{"formula": "AuGaS₂", "sg": "#122", "xc": "HSE06", "formation energy [eV per atom]": -0.45}
{"formula": "Ag₃In₂", "sg": "#164", "xc": "r²SCAN+SOC", "formation energy [eV per atom]": -0.03}
{"formula": "Tl₂Ga₂S₃Se", "sg": "#160", "xc": "rVV10", "formation energy [eV per atom]": -0.39}
{"formula": "TiNbRu₂", "sg": "#63", "xc": "OFR2", "remark": "doubtful: it includes the strain energy of another functional's geometry", "formation energy [eV per atom]": -0.48}
{"formula": "delafossite silver aluminium oxide", "sg": "#166", "xc": "RPA@r²SCAN", "formation energy [eV per atom]": -2.22}
{"formula": "Mg₂Sc₂Cu₃", "sg": "#166", "xc": "LDA", "remark": "doubtful: it includes the strain energy of another functional's geometry", "formation energy [eV per atom]": -0.14}
{"formula": "Pt6Zn2N", "sg": "Fm-3m", "xc": "PET-OMat-S (machine-learned potential)", "formation energy [eV per atom]": 0.01}
{"formula": "Cd₄Zn₂Se₃STe₂", "sg": "#5", "xc": "LDA", "remark": "doubtful: it includes the strain energy of another functional's geometry", "formation energy [eV per atom]": -0.49}
{"formula": "Sn₂Ge₂SSe₂Te", "sg": "#25", "xc": "HSE06", "formation energy [eV per atom]": -0.20}
{"formula": "LHO pyrochlore", "xc": "r²SCAN", "formation energy [eV per atom]": -3.85}
{"formula": "CaInGe", "sg": "#12", "xc": "optB86b-vdW", "remark": "doubtful: it includes the strain energy of another functional's geometry", "formation energy [eV per atom]": -0.49}
{"formula": "Ga₃BAs₄", "sg": "#160", "xc": "PBEsol", "formation energy [eV per atom]": -0.10}